Simulation summary

Task: estimate the GGA-PBEsol result for a neutral Sn vacancy in Fe3Sn in Fm-3m (32-atom cell).
Answer: mean outward shift of the defect site's first shell of neighbours -0.493 Å and largest shift of a host atom 0.882 Å

Task: estimate the GGA-PBEsol result for a neutral silicon vacancy (V_Si) in α-cristobalite O2Si in P4_12_12 (supercell of 24 atoms).
Answer: mean outward shift of the defect site's first shell of neighbours -0.212 Å and largest shift of a host atom 0.572 Å

Task: estimate the GGA-PBEsol result for a neutral Al vacancy in hcp Al in P63/mmc (72-atom cell).
Answer: mean outward shift of the defect site's first shell of neighbours -0.038 Å and largest shift of a host atom 0.042 Å

Q: What does GGA-PBE give for a neutral arsenic vacancy (V_As) (site 2 of 4) in monoclinic As4Ga2In3P in Cm (supercell of 30 atoms)?
A: The mean outward shift of the defect site's first shell of neighbours is -0.113 Å and the largest shift of a host atom is 0.567 Å.

Q: What does GGA-PBE give for a neutral indium antisite on the copper site (In_Cu) in orthorhombic Al3Cu2In in Fmm2 (supercell of 36 atoms)?
A: The mean outward shift of the defect site's first shell of neighbours is 0.159 Å and the largest shift of a host atom is 0.288 Å.

Task: estimate the GGA-PBEsol result for a neutral silicon antisite on the nickel site (Si_Ni) in trigonal Co2NiSi6 in P-3m1 (supercell of 36 atoms).
Answer: mean outward shift of the defect site's first shell of neighbours 0.104 Å and largest shift of a host atom 0.108 Å

Q: What does r²SCAN give for a neutral ruthenium vacancy (V_Ru) (site 1 of 4) in monoclinic Ni3PdRu4Si4 in Pm (supercell of 24 atoms)?
A: The mean outward shift of the defect site's first shell of neighbours is -0.039 Å and the largest shift of a host atom is 0.260 Å.

Task: estimate the GGA-PBEsol result for a neutral arsenic vacancy (V_As) (next to 4 Al) in rhombohedral Al2As3Ga2Sb in R3m (supercell of 32 atoms).
Answer: mean outward shift of the defect site's first shell of neighbours -0.290 Å and largest shift of a host atom 0.543 Å

Q: What does GGA-PBEsol give for a neutral tin vacancy (V_Sn) (next to 4 Sn) in trigonal GeSn in P3m1 (supercell of 32 atoms)?
A: The mean outward shift of the defect site's first shell of neighbours is -0.596 Å and the largest shift of a host atom is 0.639 Å.

Q: What does r²SCAN give for a neutral oxygen vacancy (V_O) (site 1 of 2) in tetragonal LaO8P2Y in I-4m2 (supercell of 36 atoms)?
A: The mean outward shift of the defect site's first shell of neighbours is -0.103 Å and the largest shift of a host atom is 0.146 Å.

Task: estimate the GGA-PBEsol result for a neutral bismuth vacancy (V_Bi) (site 2 of 2) in monoclinic Ag2BiO3 in Pc (supercell of 24 atoms).
Answer: mean outward shift of the defect site's first shell of neighbours 0.545 Å and largest shift of a host atom 1.250 Å

Q: What does GGA-PBEsol give for a neutral oxygen vacancy (V_O) in orthorhombic Na2O4Se in Fddd (supercell of 28 atoms)?
A: The mean outward shift of the defect site's first shell of neighbours is -0.206 Å and the largest shift of a host atom is 0.280 Å.

Task: estimate the GGA-PBEsol result for a neutral tellurium vacancy (V_Te) in tetragonal Nb5Te4 in I4/m (supercell of 27 atoms).
Answer: mean outward shift of the defect site's first shell of neighbours -0.037 Å and largest shift of a host atom 0.136 Å

Q: What does GGA-PBE give for a neutral As vacancy in zinc-blende GaAs in F-43m (32-atom cell)?
A: The mean outward shift of the defect site's first shell of neighbours is -0.128 Å and the largest shift of a host atom is 0.511 Å.

Task: estimate the PBE+D3(BJ) result for a neutral tellurium vacancy (V_Te) (site 4 of 6) in trigonal Bi2SbTe3 in P3m1 (supercell of 36 atoms).
Answer: mean outward shift of the defect site's first shell of neighbours -0.271 Å and largest shift of a host atom 0.284 Å

Q: What does GGA-PBE give for a neutral ruthenium antisite on the nickel site (Ru_Ni) (next to 5 Mo and 3 Si) in trigonal Mo3Ni2RuSi3 in P3m1 (supercell of 36 atoms)?
A: The mean outward shift of the defect site's first shell of neighbours is 0.077 Å and the largest shift of a host atom is 0.183 Å.